{"compound": "Ga3Rh4Mn", "space_group": "Pmmm, no. 47", "method": "r²SCAN", "D(EF) [per eV per atom]": 0.19}
{"compound": "ZrV6Ga6", "space_group": "Immm", "method": "r²SCAN", "D(EF) [per eV per atom]": 0.55}
{"compound": "AuInGa2", "space_group": "R3m", "method": "r²SCAN", "D(EF) [per eV per atom]": 0.32}
{"compound": "TiScMgS4", "space_group": "Imma, no. 74", "method": "r²SCAN", "D(EF) [per eV per atom]": 0.24}
{"compound": "Sn3Rh2NiScLa2", "space_group": "Amm2, no. 38", "method": "r²SCAN", "D(EF) [per eV per atom]": 0.58}
{"compound": "AuLaSbS", "space_group": "R-3m, no. 166", "method": "r2SCAN+rVV10", "D(EF) [per eV per atom]": 0.26}
{"compound": "PtNi3Si2", "space_group": "P4mm, no. 99", "method": "r²SCAN", "D(EF) [per eV per atom]": 0.16}
{"compound": "ZnTe5", "space_group": "Cmmm", "method": "r2SCAN+rVV10", "D(EF) [per eV per atom]": 0.37}
{"compound": "SnAu6Mg2", "space_group": "C2/m, no. 12", "method": "r²SCAN", "D(EF) [per eV per atom]": 0.28}
{"compound": "V2FeSe4", "space_group": "C2/m, no. 12", "method": "r²SCAN", "D(EF) [per eV per atom]": 0.19}
{"compound": "Ca3Mg12Rh4", "space_group": "P63/mmc", "method": "r²SCAN", "D(EF) [per eV per atom]": 0.47}
{"compound": "HfTaAs", "space_group": "Pnma", "method": "r²SCAN", "D(EF) [per eV per atom]": 0.46}